crystal, symmetry, system, functional, remark, result
NiPd (100) surface, C2/m, slab thickness = 17.1 Å, DFT-PBEsol, -, work function 5.18 eV
TiWC2, P-6m2, "neutral Ti-on-W antisite, supercell size: 32 atoms, reference: pure elements", DFT-r2SCAN, doubtful, defect formation energy -1.49 eV
Mo2WSi6 (001) surface, C222, slab thickness = 13.2 Å, DFT-PBE, doubtful: it includes the strain energy of another functional's geometry, surface energy 1.99 J/m2
C16 RhZr2 (101) surface, -, slab thickness = 8.4 Å, MACE-MPA-0 (machine-learned potential), -, surface energy 1.65 J/m2
Al2Ga2InAs5 (010) surface, Imm2, slab thickness = 6.1 Å, RPBE, doubtful: it includes the strain energy of another functional's geometry, surface energy 0.53 J/m2
InGa3Se3S, P3m1, "Sn substituting for Ga (site 1 of 3), 1 in 12", r²SCAN+D3(BJ), -, lattice constant a 3.810 Å; mean distance from the doped site to its 4 nearest neighbours 2.663 Å; change in volume per atom 2.200 %
IrPt2, Immm, -, DFT-PBE, -, energy of formation 0.09 eV/atom
CrGeTe2, P-3m1, -, PET-OMat-S (machine-learned potential), -, shear modulus (Hill average) 23.88 GPa; Young's modulus (Hill average) 62.23 GPa; Poisson's ratio (Hill average) 0.303; longitudinal speed of sound in a polycrystal 3.722 km/s; transverse speed of sound in a polycrystal 1.978 km/s; elastic Debye temperature 222.6 K
Pt4CuCa, Cmmm, -, DFT-r2SCAN, -, mean distance from Pt to its 6 nearest neighbours 2.655 Å
GeO2, -, "(001) film, about 9 Å thick", DFT-PBE, -, electron affinity 6.14 eV
BiSbSe3, R3m, -, r²SCAN+D3(BJ), -, energy of formation -0.35 eV/atom
CdO, F-43m, "(110) surface, 9.0 Å film", DFT-PBEsol, -, electron affinity 5.22 eV